Computed values

crystal & space group & method & conduction-band effective mass along a [m_e] & electron effective mass along c [m_e] & effective electron mass in the b direction [m_e] \\
\hline
orthorhombic Sr2ScGaS5 & Cmc21 & r2SCAN & 0.38 & 0.72 & 2.8 \\